Calculated properties

InGaZnO4 (indium gallium zinc oxide) in No. 10, Li atom occupying a Zn lattice site paired with a Sn atom occupying an In lattice site, cation-ordered supercell, global-minimum configuration found per charge state | HSEsol (remark: the pair may not be bound; not checked against measurements) | E(+1/+2) - E_VBM 0.01 eV | pressure coefficient of the (+2/+1) charge transition level with respect to the valence band edge -26 meV/GPa | d(E_C − E_T)/dp, +2/+1 level 49 meV/GPa
In4AsP3 in No. 215, H atom occupying a P lattice site, ordered phase of the alloy | r2SCAN+rVV10 with HSE06 band edges | E(0/+2) - E_VBM 0.42 eV | E_CBM - E(0/+2) 0.73 eV
2H-MoTe2 in P63/mmc, interstitial P | DD-RSH-CAM (remark: a lower state may be missing; not converged with the cell's size; this method missed its lab check) | E(0/+1) - E_VBM 0.92 eV | E_CBM - E(0/+1) 0.22 eV
monoclinic ZrO2, B atom occupying an O lattice site, Wyckoff 4e, neighbour shell 3 × Zr + 1 × O, d_avg = 2.21 Å | DD-RSH-CAM | E(+1/+3) - E_VBM 4.36 eV | E_CBM - E(+1/+3) 1.93 eV | E(-1/+1) - E_VBM 5.23 eV | E_CBM - E(-1/+1) 1.06 eV | E(-3/-1) - E_VBM 5.41 eV | E_CBM - E(-3/-1) 0.88 eV